First-principles data

BaLaSb (I4/mmm) was studied in r2SCAN+rVV10, where its D_calc equals 5.81 g cm⁻³, its decomposition energy ΔE_d (compound minus competing phases) equals 24 meV/atom, its cohesive energy equals 4.17 eV per atom and its DOS at E_F equals 0.93 per eV per atom.

Within hybrid DFT (HSE06), NaAcS2 (R-3m) is found to have a calculated direct gap E_g^dir of 3.96 eV.

Within DFT (r2SCAN), YSnSbO6 (P312) is found to have an average electron effective mass of 0.40 m0.

Within hybrid DFT (HSE06), BeSn4O2(BO3)2 (P-4) is found to have a calculated E_gap of 2.15 eV.

Within r2SCAN+rVV10, KPd3Bi4 (P-3m1) is found to have a degree of current spin polarization (negative when minority-spin dominated) of 0.0 %, an rms Fermi velocity of 6.42 10⁵ m/s, a lowest intraband plasma frequency over all polarization directions of 1.83 eV, a product of bulk resistivity and electron mean free path of 20.6 10⁻¹⁶ Ω m², a ρλ along the best axis of 15.0 10⁻¹⁶ Ω m² and a ρ × λ (worst-case axis) of 79.9 10⁻¹⁶ Ω m².

Within r2SCAN+D4, Li₅N₃Ti (Imm2) is found to have a magnetic moment per atom of 0.00 μ_B/atom.

CsSrBr3 (Pnma) was studied in r2SCAN+rVV10 (remark: without LO-TO splitting), where its highest-frequency Γ mode without LO–TO splitting equals 167 cm⁻¹.

PbSnS2 (Pmc21) was studied in DFT (r2SCAN), where its average volume per atom equals 26.1 Å³/atom.

AgLaSb₂ (I4/mmm) was studied in r2SCAN+rVV10, where its decomposition energy ΔE_d (compound minus competing phases) equals 9 meV/atom and its DOS at E_F equals 0.21 per eV per atom.

YBiI6 (P-31m) was studied in DFT (r2SCAN), where its E_f equals -1.05 eV per atom.

Within DFT (r2SCAN), Ge₂MgO₈Sr₃ (P2₁/c) is found to have a DOS effective mass of electrons m_de of 0.41 m0, a minimum directional electron effective mass of 0.41 m0, a m*_e along the heaviest axis of 0.42 m0, an interband spacing to the next-higher band at the electron band edge of 1.91 eV, a DOS effective mass m_d* for holes of 5.58 m0 and a minimum eigenvalue of the hole effective-mass tensor of 3.80 m0.

Within hybrid DFT (HSE06), Ca3PN (Pnma) is found to have a calculated direct gap E_g^dir of 2.10 eV, a D_calc of 2.63 g cm⁻³ and a decomposition energy ΔE_d (compound minus competing phases) of -89 meV/atom.

Rh₅Y₂Zn₂ (R3̄m) was studied in DFT (r2SCAN), where its highest Γ-point phonon frequency without LO–TO splitting equals 305 cm⁻¹, its lowest optical phonon frequency equals 43 cm⁻¹ and its vibrational frequency of yttrium moving in phase with its own copies equals 123 cm⁻¹.

Within DFT (r2SCAN), Sr2YTaO6 (P21/c) is found to have an E_f of -3.47 eV per atom.

lithium tetrahydroborate (I4̄) was studied in a learned potential, harmonic, on a structure that the potential relaxed and DFT didn't, where its MLIP-predicted lowest ω_opt(Γ) (< 0 if imaginary) equals 93 cm⁻¹, its ω_max(Γ) (MLIP, no LO-TO splitting) equals 2454 cm⁻¹, its phonon ω_min over cell-doubling q (ML potential, < 0 if imaginary) equals -164 cm⁻¹, its most negative phonon frequency (MLIP, 0 if no imaginary modes) equals -164 cm⁻¹ and its MLIP maximum phonon frequency equals 2485 cm⁻¹.

Within hybrid DFT (HSE06), LaPS₄ (I4₁/acd) is found to have a calculated direct gap E_g^dir of 3.56 eV.

F₂LiO₂Ta (I4̄m2) was studied in r2SCAN+rVV10, where its D_calc equals 6.02 g cm⁻³, its decomposition energy ΔE_d (compound minus competing phases) equals 36 meV/atom and its cohesive energy equals 6.14 eV per atom.

Within DFT (r2SCAN), Ag₃CaO₄ (Pm3̄n) is found to have a magnetic moment per atom of 0.00 μ_B/atom.

SSe₃Zr₂ (R3̄m) was studied in DFT (r2SCAN), where its calculated Kane energy at the minimum direct band gap equals 0.20 eV and its calculated energy of the absorption threshold above the fundamental gap equals 0.27 eV.

Within DFT (r2SCAN), LiPS₂Tm₂ (R3m) (remark: 4f levels left out) is found to have a calculated E_gap of 1.18 eV.

AgBaP (P6₃/mmc) was studied in r2SCAN+rVV10 (remark: without LO-TO splitting), where its highest-frequency Γ mode without LO–TO splitting equals 226 cm⁻¹.

Ruddlesden-Popper dibarium stannate was studied in an optimally tuned hybrid with spin-orbit coupling, where its calculated E_gap equals 5.11 eV.

Al₃Ge₂Sc₃Si (P6̄2m) was studied in anisotropic Eliashberg theory in PBEsol, where its anisotropic Eliashberg T_c equals 0.4 K.

Within DFT (r2SCAN), CuSeCl7 (P1) is found to have a D_calc of 2.53 g cm⁻³, a decomposition energy ΔE_d (compound minus competing phases) of 55 meV/atom and a cohesive energy of 2.18 eV per atom.